DFT results

Calculations on an In atom (bonded to 5 O; 3.93 Å from the defect) at two interstitial H from a split H2 (charge 0; as one H on metal and a hydroxyl; the metals nearest to either H are In at 1.9 Å, In at 2.4 Å, Ga at 2.4 Å, In at 2.5 Å and In at 2.9 Å) in a-In-Ga-O (cation ratio In:Ga = 3:1) with HSE06 on r²SCAN geometries (remark: such values missed their lab check, which had only other elements; a learned potential made the glass) yield a ¹¹⁵In quadrupolar coupling constant C_Q of 315 MHz.